| compound | space group | case | functional | remark | result |
|---|---|---|---|---|---|
| IGZO | P2/m | selenium at the oxygen position, cation-ordered model, O sublattice site surrounded by 1 Ga + 3 In at 2.15 Å on average, spin moment 1 μB at charge +3 and 0 μB at charge +2, higher-energy local minimum at charge +2 | DD-r2SCAN | it has rearranged away from the named sites; one charge is never the lowest (negative U); an unsure charge correction; such values missed their lab check | vertical emission energy for radiative capture of an electron by the defect in charge state +3 1.11 eV; vertical optical transition energy for electron ionization at q = +2 4.00 eV; vertical emission energy for radiative hole capture at charge state +2 0.08 eV; vertical optical ionization energy, hole to the valence band, initial charge state +3 2.97 eV |
| otherwise adsorbate-free Si(001) 2×1 surface with one Ge atom in the subsurface directly under the adsorption site | - | reaction PH2* → PH* + H* (decomposition of an adsorbed fragment; the group's H moves to a surface Si atom that is two bonds from its site, and its P atom bonds to a surface Si atom that is bonded to its site) at the two atoms of one dimer (Si-PH2 and Si-H), 2.36 nm² surface cell | transition-state theory on rev-vdW-DF2//r2SCAN+rVV10 | r2SCAN+rVV10 missed its lab check on barriers; a bare dimer is flat rather than buckled in some state | log10 of k in 1/s for the activated step at a temperature of 400 °C 6.2; log10 of k in 1/s for the activated step at a temperature of 600 °C 7.6; log10 of k in 1/s for the activated step at a temperature of 800 °C 8.6; log10 of k in 1/s for the activated step at a temperature of 1000 °C 9.2 |
| beta-gallium(III) oxide | C2/m | aluminum at the gallium position complexed with interstitial oxygen, charge +1, spin 1/2, on the Ga site with 6 O at a mean 2.00 Å, about C1 symmetry, nucleus: Al with 6 O at 1.84 to 1.98 Å, part of the defect, 1.91 Å from the atom with the most spin | DFT-HSE06 | the isotropic part lacks core polarization | aluminum-27 A-tensor principal value closest to zero -2.91 MHz; ²⁷Al principal hyperfine constant Aii (middle in magnitude) -7.49 MHz; aluminum-27 A-tensor principal value with the largest magnitude -7.76 MHz |
| gaseous Cu(NH2)(acac) | - | name: (acetylacetonato)(amido)copper | ωB97X-D3(BJ) | - | charge on the Cu atom from Hirshfeld population analysis (HPA) 0.56 e; net Hirshfeld charge on the amido (NH2) group -0.21 e; total Hirshfeld charge of the acac fragment -0.36 e; Hirshfeld spin density on Cu 0.54; Hirshfeld spin population ρs(amido) 0.36; Hirshfeld spin population on the acetylacetonato ligand 0.10 |
| Ca/Ti co-substituted wurtzite AlN with cation-site fractions of 12.5% Ca and 12.5% Ti | - | fully relaxed, single Al₃₆Ca₆Ti₆N₄₈ SQS, single domain | DFT-PBEsol | not checked against measurements | second-order elastic constant C11 291 GPa; second-order elastic constant C12 137 GPa; second-order elastic constant C13 114 GPa; second-order elastic constant C33 243 GPa; second-order elastic constant C44 87 GPa |
| an isolated pair of neutral Al and Zn atoms | - | lowest electronic state found, spin-unrestricted | scalar-relativistic r2SCAN | spin-contaminated, so the true ground state's may differ | Nα − Nβ at R = 0.7 Å 1 |
| BH₂Cl* → BHCl* + H* on Rh(111) | - | - | harmonic transition-state theory on rev-vdW-DF2 | this method missed its lab check on barriers; no saddle was found on the path; further bonds break past the saddle | log10(kf/s⁻¹) at 200 °C 10.7; log10(kf/s⁻¹) at 300 °C 11.2; log10(kf/s⁻¹) at 400 °C 11.6; common logarithm of the reaction probability per molecule striking the surface from the gas at 300 °C 0.0 |
| amorphous 1:3:2 indium-gallium-zinc oxide | - | O atom (bonded to 1 In and 2 Ga; 3.66 Å from the defect) at interstitial H (charge +1; as a hydroxyl; nearest metals Zn at 2.4 Å, Zn at 2.5 Å, Ga at 2.6 Å, Zn at 2.7 Å and In at 2.7 Å) | DFT-r2SCAN | such values missed their lab check; a learned potential made the glass | electric quadrupole coupling constant C_Q of the O-17 nucleus 4.55 MHz; quadrupole asymmetry parameter η 0.46 |
| amorphous 3:1:2 indium-gallium-zinc oxide | - | O atom (bonded to 2 In and 1 Ga; 2.51 Å from the defect) at an O vacancy (charge 0; the missing O was bonded to 1 In, 2 Ga and 1 Zn; nearest metals In at 1.7 Å, Ga at 2.0 Å, Zn at 2.1 Å, Ga at 2.2 Å and In at 3.7 Å) | LAK on r2SCAN geometries | such values missed their lab check; a learned potential made the glass; it may ionize in a larger cell; the sign means little, as η is near 1 | electric quadrupole coupling constant C_Q of the O-17 nucleus 3.72 MHz |
| MgF₂ bulk | P42/mnm | etch reaction MgF2(s) + CH3OH(g) → MgF(OCH3)(g) + HF(g) | rev-vdW-DF2//r2SCAN+rVV10 | only r2SCAN+rVV10 has a lab check's verdict | overall reaction energy per atom removed 4.48 eV |
| zeta-CoZn₁₃ | - | - | optB88-vdW//rev-vdW-DF2 | not checked against measurements | harmonic formation enthalpy at 298 K -0.048 eV atom⁻¹ |
| hydroxylated α-Al₂O₃(0001) (15.3 bridging OH/nm²) | - | surface O atom (bonded to H and 2 Al, and to O of the adsorbate; donating 2 H bonds to O; level with the adsorbate-free surface's top heavy atom) beside adsorbed atomic O, areal coverage of 0.73 per square nanometer | r2SCAN+rVV10 | - | bond distance R(O–H) 0.99 Å; smallest bond length d(O–Al) 1.91 Å; maximum O–Al bond length 2.09 Å; O–O bond length to the adsorbate 1.48 Å; H···O length of the shortest donated hydrogen bond 1.95 Å |
| non-crystalline In-Zn oxide of metal composition In:Zn = 2:1 | - | O atom (neighbours Zn at 1.96 Å (which has 4 O), In at 2.12 Å (4 O), In at 2.19 Å (6 O), In at 2.56 Å (6 O); 2.78 Å from the defect) at an O vacancy holding one H (charge +1; as H on metal; the missing O was bonded to 3 In; nearest metals In at 1.8 Å, In at 2.1 Å, In at 3.5 Å, In at 3.6 Å and In at 3.6 Å) | LAK ΔSCF on r2SCAN geometries | not checked against measurements; a learned potential made the glass; includes a lasting rearrangement of the glass; without the cell's charged background, about 0.2 eV higher per unit of positive charge | O 1s core-level shift (CLS) from the mean O binding energy in the pristine film -0.05 eV |
| CH₃C(CH₂)C(CH₃)CH₃ on CsCl-type RuSi(110) terminated by both Ru and Si | - | - | rev-vdW-DF2 | - | Bader net charge Q_ads -0.21 e; ΔWF on adsorption, 0.97 nm² per adsorbate -0.87 eV; highest adsorbate normal-mode frequency (harmonic approximation) 3061 1/cm |
| the bcc Mo(110) / FeB-type HfSi(010) junction | - | listed from the bottom up, matched at 10:2 surface cells, strained by up to 2.8%, each crystal's close-packed rows turned from the last one's by 4° | LAK + Landauer transport | the same calculation in r2SCAN missed its lab check on sharp joins of pure metals; an idealized interface; may not be converged; a lower structure may exist | areal resistance 6.16 fΩ m²; mean reflection coefficient for electrons arriving from the bottom Mo layer 89.3 %; mean electron reflection probability for incidence from the upper HfSi 54.9 %; conductance per area from the Landauer formula 0.1171 ×10¹⁵ S/m² |
| clean (111) surface of copper | - | reaction Zr(NMe2)4 → C8H23N4Zr* + H* (by C-H scission; Zr(NMe2)4 = tetrakis(dimethylamido)zirconium) at a full inhibitor layer of butanethiol (bound by BuSH → C4H9S* + ½ H2; 6.1 per nm²), less one molecule per cell,, 1.48 nm² supercell | r2SCAN+rVV10 | - | Bader partial charge on the reacting Cu atom in the transition-state structure 0.29 e; Bader partial charge on the reacting C atom in the transition-state structure 0.56 e; Bader partial charge on the reacting H atom in the transition-state structure -0.28 e |
| hydroxylated monoclinic ZrO2(-111), with 4.5 bridging OH per nm² | - | reaction O-H* + Ru(tmm)(CO)3 → O-Ru(CO)3(tmm·H)* (Ru(tmm)(CO)3 = tricarbonyl(trimethylenemethane)ruthenium) at a full inhibitor layer of 3-hexyne (bound by hexyne + H* → C6H11*; 3.0 per nm²), 1.33 nm² cell, gas at 10 Pa | transition-state theory on ωB97M-V//r2SCAN+rVV10 | not checked against measurements; a higher saddle may lie on the way; the product can fall back, so it assumes a further step that takes 1 s; with estimated vibrations | log10 of the site-normalized net reaction rate in s⁻¹ at 150 °C, with competing channels neglected -42.9; log10 of the site-normalized net reaction rate in s⁻¹ at 250 °C, with competing channels neglected -37.3; log10 of the site-normalized net reaction rate in s⁻¹ at 350 °C, with competing channels neglected -33.5 |
| gaseous Ru(EtCp)⁻ | - | triplet, anion of: (ethylcyclopentadienyl)ruthenium | ωB97X-D3(BJ) | a ground state's spin is unsure | zero-point energy 3.768 eV |
| ionizing electron–FeCl₂(CO)₃ collision producing FeCl₂(CO)₂ + CO⁺ + 2e in the gas phase | - | - | B2GP-PLYP-D3(BJ)//ωB97X-D3(BJ) | not checked against measurements; a ground state's spin is unsure | reaction threshold energy from thermochemistry at 0 K 14.21 eV |
| bare silicon (001) surface with a 2×1 reconstruction | - | band of the antisymmetric deformation of SiH3 bonded to Ge (2 modes per cell) at the reacting site after the step SiH4(g) → SiH3* + H* (at neighbouring atoms of two dimers in one row (bare Si and bare Ge)), cell area 2.4 nm² | DFT-PBEsol | not checked against measurements; the product may have lower forms | IR band intensity per simulation cell (electric field along the surface normal) 0.6 km/mol |
| cyclo[CH(SiH2)CHCHCHCH] adsorbed on Si-terminated Mo5Si3(110) | - | - | rev-vdW-DF2 | - | Bader net charge Q_ads -1.23 e; ΔWF on adsorption, 1.01 nm² per adsorbate -0.58 eV; highest adsorbate normal-mode frequency (harmonic approximation) 3094 1/cm |
| W | Im-3m | Re on W's site | r2SCAN + defect scattering theory | spin-orbit coupling would change it | specific residual resistivity (dilute limit) 0.476 μΩ cm per at.% |
| O at the Σ5 symmetric tilt grain boundary with [001] tilt axis and (310) GB plane in bcc Mo | - | one segregated atom for every 0.78 nm² of boundary | DFT-PBEsol | the same calculation in r2SCAN missed its lab check | segregation energy from interstitial solution in bulk molybdenum to the energetically most favourable site (negative if bound) -2.15 eV |
| a 5-layer stack of WS2 in AbA CaC AbA BcB CaC stacking | - | sites lettered from the bottom, anions in capitals | rev-vdW-DF2 | not checked against measurements | average electrostatic potential at the atoms of layer 2 relative to those of layer 1 (layers numbered from the bottom) 68.5 mV; average electrostatic potential at the atoms of layer 3 relative to those of layer 2 (layers numbered from the bottom) -60.6 mV; average electrostatic potential at the atoms of layer 4 relative to those of layer 3 (layers numbered from the bottom) -61.2 mV; average electrostatic potential at the atoms of layer 5 relative to those of layer 4 (layers numbered from the bottom) -68.9 mV |